Calculated properties

| Formula | Symmetry | System | Method | Average volume per atom [Å³ per atom] |
|---|---|---|---|---|
| Li7Mg | P-6m2 | - | r2SCAN | 20.7 |
| TiSiO₄ | C2 | (001) in-plane biaxial strain of +0.5% | PBE | 21.2 |